Simulation summary

YScN2 [P4/mmm] by r²SCAN (remark: doubtful) => m_e* 0.22 m0